First-principles data

Compound & System & Method & Remark & Result \\
\hline
amorphous HfO$_2$ surface bearing 6.7 OH groups per nm² & reaction C8H11O3Si* + H2O → C8H12O3Si + OH* at a full inhibitor layer of trimethoxy(phenyl)silane (bound by SiPh(OMe)3 + H* → SiC8H11O2* + CH4O; 2.5 per nm²), 1.19 nm² cell & r²SCAN+rVV10 & this method missed its lab check on layers' densities and losses; a higher saddle may lie on the way; an unconfirmed saddle; one patch of a glass that a learned potential made & transition-state energy relative to the adsorbed state 1.09 eV; energy of the transition state with respect to the separated reactants 0.28 eV \\
bare tungsten(110) & tetrakis(dimethylamido)hafnium adsorbed on a full inhibitor layer of (tert-butyl)(dimethylamino)dimethylsilane (bound by SiMe2(tBu)(NMe2) → SiC8H20N* + ½ H2; 2.0 per nm²), 1.48 nm² cell & transition-state theory on optB88-vdW//r²SCAN+rVV10 & not checked against measurements; with estimated vibrations & activation energy of non-dissociative desorption at 250 °C (Arrhenius) 0.84 eV; log10 of the molecular desorption rate constant in s⁻¹ at 150 °C 9.1; log10 of the molecular desorption rate constant in s⁻¹ at 250 °C 11.0; log10 of the molecular desorption rate constant in s⁻¹ at 350 °C 12.3 \\
methylated amorphous SiO2 (a model of SiOCH), with 2.8 Si-CH3 and 1.4 OH per nm² & reaction O-H* + Cu(hfac)2 → O-Cu(hfac)* + Hhfac (Cu(hfac)2 = bis(hexafluoroacetylacetonato)copper) at a full inhibitor layer of (dimethylamino)trimethylsilane (bound by SiMe3(NMe2) + H* → SiC3H9* + C2H7N; 0.7 per nm²), 1.45 nm² cell & ωB97M-V//r²SCAN+rVV10 & not checked against measurements; one patch of a glass that a learned potential made; the slab may have a lower form & overall reaction energy, separated reactants to separated products 1.07 eV \\
bare ruthenium(0001) & reaction C4H11O3Si* + H2 → Si(nBu)(OH)3 + H* at a full inhibitor layer of butyltrihydroxysilane (bound by Si(nBu)(OH)3 → SiC4H11O3* + ½ H2; 5.1 per nm²), 1.57 nm² cell & r²SCAN+rVV10 & this method missed its lab check on layers' densities and losses & transition-state energy relative to the adsorbed state 0.66 eV; energy of the transition state with respect to the separated reactants 0.36 eV \\